Calculated properties

Al7P2As3Sb2 in R3m, no. 160, neutral native Al interstitial, supercell of 56 atoms
functional: DFT-PBEsol
remark: doubtful
net spin moment of the cell: 0.089 μB
largest spin moment on one atom: 0.013 μB

ordered Cs0.75Rb0.25Br in Cmmm, no. 65, Se-on-Br substitution (next to 5 Cs and 1 Rb), 1-in-16 replacement
functional: DFT-r2SCAN
net spin moment of the cell: 1 μB

VMg3O4 in Cmmm, no. 65, Ca-on-Mg substitution (site 1 of 2), 1-in-12 replacement
functional: r2SCAN+D3(BJ)
net spin moment of the cell: 0.000 μB
largest spin moment on one atom: 2.337 μB

ScNiAlO4 in Imma, neutral Al vacancy, 28-atom cell
functional: PBEsol+SOC
remark: not the ground state
net spin moment of the cell: 5.004 μB
largest spin moment on one atom: 1.038 μB
largest orbital moment on one atom, in size: 0.125 μB

LiNbO3-type magnesium titanate, Na-on-Ti substitution, 1-in-8 replacement
functional: DFT-r2SCAN
net spin moment of the cell: 3 μB
largest spin moment on one atom: 0.681 μB

RbCrI3 in P-1, neutral Rb vacancy, 30-atom cell
functional: ωB97X
net spin moment of the cell: 23 μB
largest spin moment on one atom: 3.666 μB

Ag2MnSbSe4 in Pmn21, Bi substituting for Se (site 1 of 3), 6.25% Bi
functional: HISS
remark: doubtful: the cells may be in different spin or electronic states, so their differences needn't come from the stated change
net spin moment of the cell: 16.89 μB
largest spin moment on one atom: 4.381 μB

Ga2Mg3GeO8 in Cm, no. 8, neutral missing Ga atom (site 1 of 2), supercell of 28 atoms
functional: r2SCAN+D3(BJ)-ATM
net spin moment of the cell: 3 μB
largest spin moment on one atom: 0.712 μB

VKS2O8 in R-3, no. 148, F-on-O substitution (4-fold site), 1-in-32 replacement
functional: SCAN+rVV10
net spin moment of the cell: 9 μB
largest spin moment on one atom: 2.145 μB

hexagonal rubidium hexafluorogermanate in P63mc, no. 186, neutral native Rb interstitial, supercell of 36 atoms
functional: DFT-PBEsol
remark: doubtful
net spin moment of the cell: 0.423 μB
largest spin moment on one atom: 0.121 μB

PbSr4O5 in I4, no. 79, neutral interstitial Cu atom, supercell of 30 atoms
functional: DFT-PBEsol
net spin moment of the cell: 1 μB
largest spin moment on one atom: 0.106 μB

K2AgSb in Cmcm, Se substituting for Sb, 12.5% Se
functional: DFT (LDA)
remark: doubtful
net spin moment of the cell: 0.000 μB
largest spin moment on one atom: 0.000 μB

GaRbBr6 in P1, no. 1, Te-on-Br substitution (site 3 of 6), 1-in-18 replacement
functional: DFT-r2SCAN
net spin moment of the cell: 1 μB
largest spin moment on one atom: 0.473 μB

HfIn2Se3 in P21/m, no. 11, neutral native Hf interstitial, supercell of 48 atoms
functional: DFT-HSE06
remark: doubtful: the k-mesh, or the interpolation on it, may be too coarse
net spin moment of the cell: 2 μB
largest spin moment on one atom: 0.321 μB

SnFeLaCaO6 in Pc, no. 7, N-on-O substitution (site 6 of 6), 1-in-24 replacement
functional: r2SCAN+rVV10
remark: not the ground state
net spin moment of the cell: 19 μB
largest spin moment on one atom: 4.052 μB

CeSb in Fm-3m, Pb substituting for Sb, 1 in 16
functional: DFT-PBEsol
remark: doubtful
net spin moment of the cell: 11.81 μB

scandium niobate in C2/m, no. 12, Cd-on-Sc substitution, 1-in-6 replacement
functional: LDA+U
net spin moment of the cell: 1 μB
largest spin moment on one atom: 0.384 μB

MoSr2O5 in C2/m, no. 12, Y-on-Sr substitution (6-fold site), 1-in-8 replacement
functional: DFT-PBEsol
net spin moment of the cell: 1 μB
largest spin moment on one atom: 0.245 μB

ordered K1.5Na0.5CuAs in Pm, no. 6, neutral native As interstitial, supercell of 32 atoms
functional: DFT-PBEsol
remark: doubtful
net spin moment of the cell: 0.500 μB
largest spin moment on one atom: 0.085 μB

Cu5Sc5O13 in P1, no. 1, Ag-on-Cu substitution (site 5 of 5), 1-in-10 replacement
functional: r2SCAN+D3(BJ)-ATM
net spin moment of the cell: 4 μB
largest spin moment on one atom: 0.601 μB

La2O3-type uranium sesquinitride, P-on-N substitution (4-fold site), 1-in-18 replacement
functional: DFT-HSE06
net spin moment of the cell: 18 μB
largest spin moment on one atom: 1.442 μB

Hg3SSeTe in Imm2, no. 44, P-on-S substitution, 1-in-5 replacement
functional: r2SCAN+D3(BJ)-ATM
remark: doubtful
net spin moment of the cell: 0.499 μB
largest spin moment on one atom: 0.084 μB

ordered Mg0.5Hg0.25Zn0.25Te in P-4m2, no. 115, Ga-on-Hg substitution, 1-in-4 replacement
functional: DFT (LDA)
remark: doubtful
net spin moment of the cell: 0.004 μB
largest spin moment on one atom: 0.000 μB

vacancy-ordered double perovskite cesium tellurium bromide in Fm-3m, no. 225, neutral missing Br atom, supercell of 36 atoms
functional: DFT (LDA)
net spin moment of the cell: 1 μB
largest spin moment on one atom: 0.484 μB

zinc metagermanate ilmenite, Co-on-Ge substitution, 1-in-8 replacement
functional: GAM
net spin moment of the cell: 5.001 μB
largest spin moment on one atom: 3.010 μB

CoYC in P42/mmc, no. 131, N-on-C substitution, 1-in-8 replacement
functional: HSEsol
remark: doubtful
net spin moment of the cell: 14.62 μB

NbCrBa2O6 in Fm-3m, no. 225, Zn-on-Cr substitution, 1-in-4 replacement
functional: rVV10
remark: not the ground state
net spin moment of the cell: 7.999 μB
largest spin moment on one atom: 2.406 μB

Sn7Si9 in Cm, neutral Sn vacancy (site 5 of 7), 48-atom cell
functional: DFT (LDA)
remark: doubtful: a label or description may not fit the structure that was computed
net spin moment of the cell: 0.002 μB
largest spin moment on one atom: 0.001 μB

Mo2N3 in Cm, no. 8, neutral interstitial C atom, supercell of 30 atoms
functional: OFR2
net spin moment of the cell: 0.000 μB
largest spin moment on one atom: 0.000 μB

GaIn2P2As in Pm, no. 6, neutral missing In atom (site 1 of 4), supercell of 24 atoms
functional: DFT-r2SCAN
remark: doubtful: the moment doesn't fit the electron count, so bands are partly filled on this k-mesh
net spin moment of the cell: 0.822 μB
largest spin moment on one atom: 0.422 μB

coesite (silica), Li-on-Si substitution (site 1 of 2), 1-in-8 replacement
functional: PBEsol+SOC
net spin moment of the cell: 3 μB
largest spin moment on one atom: 0.539 μB
largest orbital moment on one atom, in size: 0.003 μB

Ba2SrRuO6 in R-3, Cl substituting for O, 1 in 24
functional: DFT-HSE06
remark: not the ground state
net spin moment of the cell: 9 μB
largest spin moment on one atom: 1.808 μB